{"formula": "VNi", "sg": "P4/mmm", "case": "(110) surface, 8.8 Å film", "xc": "PET-OMat-S (machine-learned potential)", "specific surface energy [J m⁻²]": 2.69}
{"formula": "Mg2SbPO6", "sg": "Cmcm, orthorhombic", "xc": "r²SCAN", "atomic volume [Å³ per atom]": 12.1}
{"formula": "Co2PdNi", "sg": "P-6m2", "xc": "GGA-PBEsol", "density of electronic states g(E) within roughly 0.2 eV on either side of the Fermi level [states/eV per atom]": 1.117, "electron spin polarization in an energy window around EF [%]": -68.42, "Voigt–Reuss–Hill shear modulus [GPa]": 89.99, "VRH-averaged elastic modulus E [GPa]": 237.8, "elastic stiffness c11 [GPa]": 362.0, "elastic stiffness c12 [GPa]": 166.7}
{"formula": "Sr2InGaO5", "sg": "Ima2, orthorhombic", "xc": "B3LYP", "calculated VBM–CBM gap [eV]": 3.41}